Q: What does r²SCAN give for Cs2Sn2Bi2I3Br9 in P1?
A: The mean electron mass is 0.76 electron masses.

Task: estimate the PBEsol result for a bismuth-for-selenium substitution (site 2 of 2) in Cu$_2$Al$_2$Se$_3$Te in C2, no. 5 (1 in 12).
Answer: substitution energy 2.4 eV

Task: estimate the mTASK result for Na substituting for Nb in fergusonite LuNbO4 in C2/c (1 in 4).
Answer: net spin moment of the cell 4 μB and largest spin moment on one atom 0.759 μB

Task: estimate the r²SCAN result for the (110) surface of ThRhSb in F-43m (11.7 Å film).
Answer: ionization potential 3.6 eV

Q: What does PBEsol give for CoMnVS$_4$ in Cm, no. 8?
A: The density is 5.219 g/cm³, the mean distance to the nearest neighbour is 2.241 Å, the lattice constant a is 11.58 Å, the lattice constant b is 3.155 Å, the lattice constant c is 5.634 Å and the β of the conventional cell is 115.0 °.

Q: What does r²SCAN give for a tungsten-for-niobium substitution in L10 NbIr (12.5% W)?
A: The lattice constant a is 2.861 Å, the lattice constant c is 3.852 Å, the mean distance from the doped site to its 12 nearest neighbours is 2.781 Å and the change in volume per atom is -0.513 %.

Q: What does PBEsol+DMFT give for Mn$_2$BrI$_5$ in Amm2, no. 38?
A: The largest lasting moment of a d shell in the paramagnet is 4.310 μB and the largest instantaneous moment of a d shell is 4.403 μB.

Q: What does PBEsol give for a neutral Sb vacancy (4-fold site) in Nb4Co5Sb5 in I-4 (28-atom cell, from the pure elements) (remark: doubtful)?
A: The defect formation energy is 5.6 eV.